DFT results

Q: What does GGA-PBEsol give for Pb substituting for Sn in SrSnGeO₅ (C2/c) (1 out of 4)?
A: The substitution energy is 2.67 eV.

Q: What does HSE give for S substituting for N in delta′-dititanium nitride (1 out of 10)?
A: The substitution energy is 2.66 eV.

Q: What does HSE give for K substituting for Ba (site 1 of 2) in Ba2PtCu (R3m) (1 in 14)?
A: The substitution energy is 0.93 eV.

Q: What does r2SCAN+rVV10 give for Sb substituting for Ge in Y₈CGe₃Te₄ (R-3m) (1 out of 6)?
A: The substitution energy is -0.65 eV.

Task: estimate the optB86b-vdW result for Mn substituting for Zr in WC-type zirconium monotelluride (1 out of 18) (remark: doubtful: it includes the strain energy of another functional's geometry).
Answer: substitution energy 2.65 eV

Q: What does N12 give for Lu substituting for Ca in Ba₂CaAl₂P₄ (P-1) (1 out of 4)?
A: The substitution energy is -0.62 eV.

Q: What does HSE give for Pb substituting for Ti in Ti2GaC MAX phase (P63/mmc) (1 in 16)?
A: The substitution energy is 5.38 eV.

Q: What does r²SCAN give for Mg substituting for Bi (site 1 of 2) in rhombohedral barium bismuthate (1 out of 6)?
A: The substitution energy is -2.92 eV.

Task: estimate the GGA-PBEsol result for Sn substituting for Ge (site 2 of 2) in Mo12PtGe3 (Pmmm) (1 in 6).
Answer: substitution energy 0.99 eV

Q: What does r²SCAN give for Ga substituting for Zn in Sr4Zn2AlSi5 (P-6m2) (1 in 6) (remark: doubtful: the cells may differ in a second way, such as a distortion that only some of them made, so their differences needn't come from the stated change)?
A: The substitution energy is -0.35 eV.

Q: What does GAM give for Ag substituting for Pt (next to 10 Pt and 2 W) in WPt₈ (I4/mmm) (1 out of 24) (remark: doubtful: it includes the strain energy of another functional's geometry)?
A: The substitution energy is 0.86 eV.

Task: estimate the LDA result for As substituting for Se in BaAg2GeSe4 (I222) (1 in 16) (remark: doubtful: it includes the strain energy of another functional's geometry).
Answer: substitution energy 1.10 eV

Task: estimate the r2SCAN+D3(BJ) result for S substituting for Se (site 1 of 2) in ordered AgGaSe₁.₅Te₀.₅ (C2) (1 out of 12).
Answer: substitution energy -0.28 eV

Q: What does r2SCAN+D3(BJ)-ATM give for P substituting for N (next to 2 Nb and 4 Ti) in Ti3Nb2C2N3 (I4/mmm) (1 in 15)?
A: The substitution energy is 3.05 eV.

Q: What does SOGGA give for Ge substituting for P (site 4 of 4) in InGa₆P₇ (P1) (1 out of 21) (remark: doubtful: it includes the strain energy of another functional's geometry)?
A: The substitution energy is 1.54 eV.

Q: What does r2SCAN+SOC give for Al substituting for Si (site 1 of 4) in Ge₂Si₂C (Imm2) (1 out of 20) (remark: doubtful: it includes the strain energy of another functional's geometry)?
A: The substitution energy is 0.49 eV.

Task: estimate the r²SCAN result for Zr substituting for La in SrLaRh₅As₂ (P4/mmm) (1 out of 4).
Answer: substitution energy -1.00 eV

Q: What does HSE give for O substituting for S in ordered Cs₁.₅Rb₀.₅S (P-4m2) (1 out of 16) (remark: doubtful)?
A: The substitution energy is 1.09 eV.

Q: What does MACE-MPA-0 (machine-learned potential) give for Ga substituting for Ge (4-fold site) in MnCo4Ge6 (I-42m) (1 in 18)?
A: The substitution energy is -0.04 eV.

Task: estimate the r2SCAN+D3(BJ)-ATM result for Bi substituting for Ge in copper germanium sulfide (Imm2) (1 out of 5) (remark: doubtful: it includes the strain energy of another functional's geometry).
Answer: substitution energy 0.66 eV

Task: estimate the HSE result for Ga substituting for Cd in ordered Mg₀.₂₅Cd₀.₅Hg₀.₂₅Te (Amm2) (1 out of 8) (remark: doubtful: it includes the strain energy of another functional's geometry).
Answer: substitution energy 1.23 eV

Q: What does GGA-PBEsol give for Pt substituting for Ag (next to 11 Ag and 1 Al) in Ag₆Al (C2/m) (1 out of 24)?
A: The substitution energy is -0.30 eV.

Q: What does mBEEF give for Pb substituting for Al (site 1 of 2) in D022 titanium trialuminide (I4/mmm) (1 out of 27) (remark: doubtful: it includes the strain energy of another functional's geometry)?
A: The substitution energy is 1.31 eV.

Q: What does r2SCAN+SOC give for In substituting for Au in Nb3AuN (R-3m) (1 in 7)?
A: The substitution energy is 0.54 eV.

Task: estimate the r²SCAN result for Fe substituting for Cu in Ca₃Cu₂Al₇ (C2/m) (1 out of 6) (remark: doubtful).
Answer: substitution energy 0.76 eV

Task: estimate the PET-OMat-S (machine-learned potential) result for Zn substituting for In (site 1 of 2) in In2PbBr6 (R3) (1 in 8).
Answer: substitution energy 0.75 eV

Task: estimate the r2SCAN+rVV10 result for Co substituting for Cu (next to 8 Al and 4 Pt) in Pt₃Cu₂Al₃ (P4mm) (1 out of 8) (remark: doubtful).
Answer: substitution energy -0.32 eV

Q: What does r2SCAN+SOC give for Bi substituting for Ru in marcasite-type ruthenium dinitride (1 out of 8)?
A: The substitution energy is 3.29 eV.

Q: What does GGA-PBEsol give for In substituting for Al (6-fold site) in Pt₂Al₃ (P-3m1) (1 out of 27)?
A: The substitution energy is 1.31 eV.

Q: What does PET-OMat-S (machine-learned potential) give for Mo substituting for W in TaW₂ (I4/mmm) (1 out of 18)?
A: The substitution energy is -0.10 eV.

Q: What does PET-OMat-S (machine-learned potential) give for Li substituting for Fe in L21 Co₂FeAl (1 out of 8)?
A: The substitution energy is 0.66 eV.

Task: estimate the vdW-DF2 result for O substituting for N in nickel carbodiimide (Cmcm) (1 out of 16) (remark: doubtful: it includes the strain energy of another functional's geometry).
Answer: substitution energy -1.33 eV